First-principles data

formula; space group; system; method; remark; net p spin on the atom (in its PAW sphere) [electrons]
monoclinic ZrO2; P21/c; Ni on Zr's site, charge -1, spin 1/2, about C1 symmetry, nucleus: O with 3 Zr at 2.13 to 2.39 Å and 1 Ni at 2.19 Å, 2.19 Å from the atom with the most spin; hybrid DFT (HSE06); -; -0.013
m-hafnia; -; C dopant on an O site paired with a Sc dopant on a Hf site (C_O–Sc_Hf), charge 0, spin 1/2, on the O site with 3 Hf at a mean 2.08 Å, about C1 symmetry, nucleus: O with 1 C at 1.39 Å, 1 Sc at 2.11 Å and 2 Hf at 2.23 to 2.73 Å, 1.39 Å from the atom with the most spin; hybrid DFT (HSE06); -; 0.079
θ-Al2O3; C2/m; vacancy of O next to interstitial H, charge 0, spin 1/2, on the O site with 3 Al at a mean 1.79 Å, about Cs symmetry, nucleus: O with 3 Al at 1.76 to 1.86 Å, 1.76 Å from the atom with the most spin, mean of 2 alike; hybrid DFT (HSE06); this charge is never the stable one; 0.023
hexagonal boron nitride; -; Al dopant on a B site paired with a Be dopant on a B site (Al_B–Be_B), at the measured lattice, charge 0, spin 1/2, about C1 symmetry, nucleus: N with 2 B at 1.41 Å and 1 Be at 1.55 Å, 2.55 Å from the atom with the most spin; hybrid DFT (HSE06); -; 0.044